* LaCuS2 (lanthanum copper sulfide) [P2_1/c, no. 14], (11-1) surface, outermost layer S, subsurface Cu, from the bulk band edges: r2SCAN CBM depth below vacuum 3.4 eV
* CoGeS [P2_1/c, no. 14], (100) surface, outermost layer S, subsurface Co, from the bulk band edges: HSE06 CBM depth below vacuum 4.9 eV
* MgCdZn2Se4 (magnesium cadmium zinc selenide) [I-42m, no. 121], (110) surface, outermost layer MgCdSe2, subsurface Zn2Se2, from the bulk band edges: HSE06 CBM depth below vacuum 3.9 eV
* C18H14CuN8 [P-1, no. 2], (010) surface, outermost layer N, subsurface C (out of CH), N, H, H, C, C, H (out of CH), C, C, CNH, H, C and C, from the bulk band edges: HSE06 CBM depth below vacuum 3.1 eV
* GaAlO3 (gallium aluminum oxide) [R32, no. 155], (10-11) surface, outermost layer O, subsurface Al, from the bulk band edges: r2SCAN CBM depth below vacuum 3.5 eV
* BeSiAsP [I2_12_12_1, no. 24], (011) surface, outermost layer a half layer of As, subsurface Be, from the bulk band edges: HSE06 CBM depth below vacuum 3.7 eV
* ZnBeTe2 (zinc beryllium telluride) [I-42d, no. 122], (101) surface, outermost layer a half layer of Te, subsurface Zn, from the bulk band edges: r2SCAN+rVV10 CBM depth below vacuum 3.6 eV
* monoclinic gallium(III) sulfide, (010) surface, outermost layer Ga, subsurface GaS3, from the bulk band edges: r2SCAN CBM depth below vacuum 3.9 eV
* delafossite AgScO2 [R-3m, no. 166], (11-20) surface, outermost layer AgScO2, subsurface AgScO2, from the bulk band edges: HSE06 CBM depth below vacuum 2.0 eV
* Sr2Bi2O2Se3 [C2/m, no. 12], (20-1) surface, outermost layer Se, subsurface Bi, from the bulk band edges: r2SCAN CBM depth below vacuum 3.4 eV
* Sr2SnS5 (strontium tin sulfide) [P2_12_12, no. 18], (010) surface, outermost layer S, subsurface SrS, from the bulk band edges: r2SCAN CBM depth below vacuum 4.2 eV
* Na2Hf(OH)6 [R-3], (10-11) surface, ending in H over O and Na, from the bulk band edges: HSE06 CBM depth below vacuum -0.4 eV
* Ag2ZrF6 (silver zirconium fluoride) [P4_2/mnm, no. 136], (001) surface, outermost layer Ag, subsurface 2 F, from the bulk band edges: HSE06 CBM depth below vacuum 2.5 eV
* SrRuO3 (SRO) [Cm, no. 8], (110) surface, outermost layer Sr, subsurface O and 2 O, from the bulk band edges: r2SCAN CBM depth below vacuum 3.6 eV
* andalusite (Al2SiO5), (110) surface, outermost layer 2 O, subsurface a half layer of Al2Si2O2 and O, from the bulk band edges: r2SCAN CBM depth below vacuum 3.9 eV
* Rb2RuO4 (rubidium ruthenate) [Pnma, no. 62], (101) surface, outermost layer 2 O, subsurface Rb, from the bulk band edges: HSE06 CBM depth below vacuum 2.4 eV
* SiB3 [Imma], (010) surface, ending in half a plane of Si over Si, from the bulk band edges: HSE06 CBM depth below vacuum 3.9 eV
* Sr2Ag(AsO4)2 [C2/m, no. 12], (001) surface, outermost layer O, subsurface O and Sr, from the bulk band edges: HSE06 CBM depth below vacuum 4.9 eV
* Ba(OH)Br [Pnma], (101) surface, ending in Br over H, from the bulk band edges: r2SCAN CBM depth below vacuum 1.3 eV
* monoclinic CuF2 [P21/c], (100) surface, ending in F over Cu, from the bulk band edges: r2SCAN CBM depth below vacuum 5.8 eV
* BaAu2O4 (barium gold oxide) [I4_1/a, no. 88], (001) surface, outermost layer a half layer of Au, subsurface 2 O, from the bulk band edges: r2SCAN CBM depth below vacuum 3.8 eV
* K2SnCl4·H2O [Pnma, no. 62], (001) surface, outermost layer 2 Cl, subsurface 2 K, from the bulk band edges: HSE06 CBM depth below vacuum 1.8 eV
* LaPdSbO6 [P-31c, no. 163], (0001) surface, outermost layer a half layer of La, subsurface 3 O, from the bulk band edges: r2SCAN CBM depth below vacuum 2.3 eV
* CuNbO3 (copper niobium oxide) [P2_1/c, no. 14], (001) surface, outermost layer a half layer of Cu2O2, subsurface 2 O, Nb, Nb, 2 O and Cu2O2, from the bulk band edges: r2SCAN CBM depth below vacuum 4.5 eV
* melilite-type strontium zinc silicate, (110) surface, outermost layer SiO, subsurface 2 O, from the bulk band edges: HSE06 CBM depth below vacuum 1.7 eV
* In4Se3 (tetraindium triselenide) [Pnnm, no. 58], (010) surface, outermost layer InSe, subsurface In and Se, from the bulk band edges: HSE06 CBM depth below vacuum 4.2 eV
* YSc3(BO3)4 [P-1, no. 2], (010) surface, outermost layer O, subsurface O and Sc2B2O2, from the bulk band edges: HSE06 CBM depth below vacuum 2.0 eV
* MgFe2O4 [Fd-3m], (310) surface, ending in half a plane of FeO2 over O, from the bulk band edges: r2SCAN+U CBM depth below vacuum 4.3 eV
* RbPbIO6 [P6_322, no. 182], (10-10) surface, outermost layer Pb (out of PbI), subsurface 2 O, 2 O, I (out of PbI) and 2 O, from the bulk band edges: r2SCAN CBM depth below vacuum 4.5 eV
* clinopyroxene CaZnGe2O6, (010) surface, outermost layer 2 O, subsurface Ca, from the bulk band edges: r2SCAN CBM depth below vacuum 4.1 eV
* CuAu-I In0.5Al0.5As, (112) surface, outermost layer As, subsurface InAl, from the bulk band edges: r2SCAN+rVV10 CBM depth below vacuum 4.0 eV
* stannite Ag2CdSnS4, (103) surface, outermost layer S, subsurface Sn, from the bulk band edges: HSE06 CBM depth below vacuum 4.9 eV